## adsorbed CH2C(O)CHC(C)O on Ru(10-11)
rev-vdW-DF2 results
shortest C–Ru bond length between adsorbate and surface: 2.05 Å
shortest O–Ru bond length between adsorbate and surface: 2.14 Å
longest intra-adsorbate C-C bond length: 1.46 Å
d_max(C-O) within the adsorbate: 1.37 Å

## HCO adsorbed on Ru/Si-terminated CsCl-type RuSi(110)
rev-vdW-DF2 results
shortest C–Ru bond length between adsorbate and surface: 2.01 Å
shortest O–Ru bond length between adsorbate and surface: 2.23 Å
d_C–H of the adsorbed species: 1.11 Å
d_C–O of the adsorbed species: 1.25 Å